Calculated properties

amorphous InGaZnO<sub>4</sub> with a low mass density of 4.75 g cm⁻³, O atom (bonded to 2 In and 2 Zn; 3.39 Å from the defect) at an O vacancy (charge 0; the missing O was bonded to 3 In; nearest metals In at 1.8 Å, In at 1.9 Å, In at 2.3 Å, Ga at 3.2 Å and Zn at 3.6 Å) by r2SCAN meta-GGA (remark: not checked against measurements; a learned potential made the glass; with the core hole its sign may differ) → initial-state O 1s binding energy relative to the average for oxygen in the defect-free film -0.18 eV, O 1s binding energy shift without final-state effects, relative to the same atom in the absence of the defect -0.06 eV
amorphous InGaO_x (In/Ga = 1/2), O atom (bonded to 3 Ga; 2.29 Å from the defect) at an O vacancy holding two H (charge 0; as two H on metals; the missing O was bonded to 4 Ga; nearest metals Ga at 1.6 Å, Ga at 2.1 Å, Ga at 2.3 Å, Ga at 2.3 Å and Ga at 3.2 Å) by r2SCAN meta-GGA (remark: not checked against measurements; a learned potential made the glass; with the core hole its sign may differ) → initial-state O 1s binding energy relative to the average for oxygen in the defect-free film 0.34 eV, O 1s binding energy shift without final-state effects, relative to the same atom in the absence of the defect 0.51 eV
non-crystalline In–Ga–Zn oxide with [In]:[Ga]:[Zn] = 2:1:1, O atom (bonded to 3 In; 3.16 Å from the defect) at an O vacancy holding one H (charge -1; as H on metal; the missing O was bonded to 2 In and 1 Ga; nearest metals In at 1.9 Å, Ga at 2.1 Å, In at 2.3 Å, Zn at 2.7 Å and Zn at 3.2 Å) by r2SCAN meta-GGA (remark: not checked against measurements; a learned potential made the glass; it may ionize in a larger cell; metals trap two of the electrons, and in HSE06 such forms are almost never as stable as charge +1; without the cell's charged background, about 0.2 eV higher per unit of positive charge; with the core hole its sign may differ) → initial-state O 1s binding energy relative to the average for oxygen in the defect-free film 0.20 eV, O 1s binding energy shift without final-state effects, relative to the same atom in the absence of the defect -0.17 eV
amorphous InZnO_x (In/Zn = 1/1), O atom (bonded to 1 In and 3 Zn; 3.56 Å from the defect) at an O vacancy (charge +2; the missing O was bonded to 1 In and 3 Zn; nearest metals Zn at 2.3 Å, Zn at 2.3 Å, Zn at 2.5 Å, In at 2.5 Å and Zn at 3.0 Å) by r2SCAN meta-GGA (remark: not checked against measurements; a learned potential made the glass; without the cell's charged background, about 0.2 eV higher per unit of positive charge; with the core hole its sign may differ) → initial-state O 1s binding energy relative to the average for oxygen in the defect-free film 0.01 eV, O 1s binding energy shift without final-state effects, relative to the same atom in the absence of the defect 0.17 eV
non-crystalline In–Ga–Zn oxide with [In]:[Ga]:[Zn] = 1:2:1, O atom (bonded to 1 In and 2 Ga; 3.43 Å from the defect) at an O vacancy (charge +2; the missing O was bonded to 2 In and 1 Ga; nearest metals In at 2.4 Å, Ga at 2.6 Å, Ga at 2.8 Å, In at 3.0 Å and Ga at 3.2 Å) by r2SCAN meta-GGA (remark: not checked against measurements; a learned potential made the glass; without the cell's charged background, about 0.2 eV higher per unit of positive charge; with the core hole its sign may differ) → initial-state O 1s binding energy relative to the average for oxygen in the defect-free film -0.09 eV, O 1s binding energy shift without final-state effects, relative to the same atom in the absence of the defect 0.26 eV
amorphous In-Ga-Zn oxide (In:Ga:Zn = 5:1:6), O atom (bonded to 2 In and 2 Zn; 2.74 Å from the defect) at an O vacancy holding one H (charge -1; as H on metal; the missing O was bonded to 3 In; nearest metals In at 1.9 Å, In at 2.2 Å, In at 2.4 Å, In at 2.5 Å and Ga at 3.6 Å) by r2SCAN meta-GGA (remark: not checked against measurements; a learned potential made the glass; it may ionize in a larger cell; metals trap two of the electrons, and in HSE06 such forms are almost never as stable as charge +1; includes a lasting rearrangement of the glass; without the cell's charged background, about 0.2 eV higher per unit of positive charge; with the core hole its sign may differ) → initial-state O 1s binding energy relative to the average for oxygen in the defect-free film -0.13 eV, O 1s binding energy shift without final-state effects, relative to the same atom in the absence of the defect 0.08 eV
non-crystalline In–Ga–Zn oxide with [In]:[Ga]:[Zn] = 1:1:4, O atom (bonded to 4 Zn; 3.61 Å from the defect) (the higher in shift of 2 such) at interstitial H (charge +1; as a hydroxyl; nearest metals Zn at 2.3 Å, Zn at 2.4 Å, Zn at 2.4 Å, Zn at 2.6 Å and Zn at 2.7 Å) by r2SCAN meta-GGA (remark: not checked against measurements; a learned potential made the glass; includes a lasting rearrangement of the glass; without the cell's charged background, about 0.2 eV higher per unit of positive charge; with the core hole its sign may differ) → initial-state O 1s binding energy relative to the average for oxygen in the defect-free film 0.12 eV, O 1s binding energy shift without final-state effects, relative to the same atom in the absence of the defect 0.09 eV
amorphous GaZnO_x (Ga/Zn = 5/1), O atom (bonded to 3 Ga; 3.68 Å from the defect) at interstitial H (charge -1; as H on metal; nearest metals Ga at 1.5 Å, Ga at 1.8 Å, Ga at 3.0 Å, Ga at 3.1 Å and Ga at 3.2 Å) by r2SCAN meta-GGA (remark: not checked against measurements; a learned potential made the glass; usually not the lowest form at this charge; without the cell's charged background, about 0.2 eV higher per unit of positive charge; with the core hole its sign may differ) → initial-state O 1s binding energy relative to the average for oxygen in the defect-free film -0.33 eV, O 1s binding energy shift without final-state effects, relative to the same atom in the absence of the defect -0.30 eV
amorphous Ga-Zn oxide (Ga:Zn = 2:1), O atom (bonded to 2 Ga and 1 Zn; 2.89 Å from the defect) at interstitial H (charge -1; as H on metal; nearest metals Ga at 1.6 Å, Ga at 2.1 Å, Ga at 2.9 Å, Zn at 3.1 Å and Zn at 3.2 Å) by r2SCAN meta-GGA (remark: not checked against measurements; a learned potential made the glass; usually not the lowest form at this charge; includes a lasting rearrangement of the glass; without the cell's charged background, about 0.2 eV higher per unit of positive charge; with the core hole its sign may differ) → initial-state O 1s binding energy relative to the average for oxygen in the defect-free film 0.34 eV, O 1s binding energy shift without final-state effects, relative to the same atom in the absence of the defect -0.08 eV